A Zn dopant on an In site neighboring a Zn dopant on an In site in bixbyite indium oxide (charge -1, spin 1/2, on the In site with 6 O at a mean 2.18 Å and the In site with 6 O at a mean 2.19 Å, about C1 symmetry, nucleus: In with 6 O at 2.13 to 2.25 Å, 2.25 Å from the atom with the most spin) was studied in r2SCAN on HSE06 geometries (remark: this charge is never the stable one), where its CQ(¹¹⁵In) equals 147 MHz and its Voronoi atomic spin population ρ equals -0.004 electrons. A Li dopant on a Zn site neighboring the F interstitial in InGaZnO₄ (IGZO) (P2/m, monoclinic) (Ga and Zn ordered in rows, charge +1, spin 3/2, about C1 symmetry, nucleus: In with 6 O at 2.15 to 2.25 Å, 5.08 Å from the atom with the most spin) was studied in r2SCAN on HSE06 geometries, where its CQ(¹¹⁵In) equals 188 MHz and its Voronoi atomic spin population ρ equals -0.001 electrons.